HSE06 hybrid DFT gives Cd2Pb2SeTe3 (Fmm2, No. 42) (on the lattice of Cd2Hg2SeTe3) a computed min. direct gap of 0.695 eV.
PET-OMat-S (machine-learned potential) gives Sc4SiPS2 (Cmme) a bulk elastic modulus of 93 GPa.
DFT (PBEsol) gives LiNaBi2Ti4O12 (Amm2, No. 38) (remark: doubtful: it relaxed to a cell whose proportions differ from the given one's by over 8%) a formation energy of -2.53 eV/atom.
r2SCAN+rVV10 predicts that SnO (Pnma) (on the lattice of PbO) has a bulk elastic modulus of 22 GPa. Measurements on unstrained SnO (P4/nmm) find a bulk modulus of 35 GPa.
HSE06 hybrid DFT predicts that Y3PdNiCuSi3 (P-6) (+1.2% biaxial strain in the (0001) plane) has a cell volume per atom of 17.9 A^3/atom.
optB88-vdW gives Nb5Sn (Cmmm) an electronic density of states near the Fermi level (within about 0.2 eV) of 0.899 states/eV per atom.
DFT-LDA predicts that RbV2S2O (P4/mmm) has a cell volume per atom of 17.1 A^3/atom.
DFT (PBEsol) gives erbium zirconium oxide (Er2Zr2O7) (C2/m, No. 12) an avg. NN distance at the Er site (6 neighbors) of 2.263 Å.
HSE06 hybrid DFT gives FeNi4 intermetallic (I4/m, No. 87) a computed bandgap energy of 0.00 eV.
SevenNet-0 (machine-learned potential) gives lithium tin telluride (Li2SnTe3) (Cc, No. 9) a transverse elastic wave velocity in the polycrystal of 1.216 km/s and a Debye temperature (elastic) of 127.0 K.
DFT (PBEsol) gives La2Te3 (Fddd) a theoretical density of 5.508 g/cc, a mean NN distance of 3.184 Å, a cell parameter a of 9.172 Å, a lattice constant b of 12.77 Å, a cell parameter along the c axis of 27.20 Å and an avg. NN distance at the La site (6 neighbors) of 3.191 Å. When La2Te3 (Th3P4-defect structure, I-43d) is measured, the density is 6.6 g/cm³.
SCAN predicts that PbSrSbBr (R3m, No. 160) has a m_e* of 0.23 mₑ.
HSE06 hybrid DFT predicts that lanthanum tin lead germanide (La4SnPbGe4) (P4/m, No. 83) has an electronic density of states near the Fermi level (within about 0.2 eV) of 0.288 states/eV per atom.
r2SCAN meta-GGA gives K4Li2AlGaP4 (I222, No. 23) (-0.75% biaxial strain in the (001) plane) a cell volume per atom of 22.8 A^3/atom.
MACE-MPA-0 (machine-learned potential) predicts that zirconium vanadium sulfide (ZrV2S4) (Cm, No. 8) (remark: without LO-TO splitting) has a highest Γ-point phonon frequency of 359 1/cm.
r2SCAN+rVV10 predicts that Sn2Re2STe7 (P3m1, No. 156) has a cell volume per atom of 27.5 A^3/atom.
DFT (PBEsol) predicts that Hf2ZrGeO8 (P-42m) has a formation energy of -3.19 eV/atom.
HSE06+BSE gives BaH4O2Br2 (C2/m, No. 12) a binding energy of the lowest zero-momentum exciton of 1.231 eV, an E_X (lowest bright state) of 4.875 eV and an index of refraction n at a wavelength of 589 nm accounting for electron-hole attraction of 1.720. In experiments on BaH4O2Br2 (monoclinic, C2/c), the refractive index is 1.7266 (anisotropic crystal).
DFT-LDA predicts that MoCo2Al intermetallic (Fm-3m, No. 225) (spins parallel) (remark: doubtful) has a cell volume per atom of 12.0 A^3/atom.
DFT (PBEsol) predicts that ZrCdAl2 intermetallic (P4/mmm, No. 123) (on the lattice of ZrGaAl2) has a Debye temperature (elastic) of 476.4 K.
r2SCAN0 gives wurtzite ZnPo (+3% biaxial strain in the (0001) plane) (remark: doubtful) a computed min. direct gap of 1.192 eV.
HSE06+D3(BJ) gives BiAs7S12 (Pm, No. 6) (+0.8% biaxial strain in the (010) plane) a computed min. direct gap of 1.692 eV.
OFR2 gives VO (P4/nmm) a formation energy of -1.79 eV/atom. In experiments on VO (Fm-3m), the formation enthalpy is -418.4 kJ/mol, or -2.168 eV/atom (298 K).
r2SCAN meta-GGA predicts that nickel manganese titanium oxide (NiMn2TiO6) (R3, No. 146) has a formation energy of -2.26 eV/atom.